DFT results

ZnBe2I4Br2 (Ibam) (start: HSE06) was studied in G₀W₀@HSE06 (with r2SCAN's spin-orbit coupling added), where its spin-orbit-corrected minimum direct gap from HSE06-based G₀W₀ equals 5.60 eV and its excess of the smallest direct quasiparticle bandgap over the fundamental one in one-shot GW from HSE06, with spin–orbit interaction equals 0.00 eV.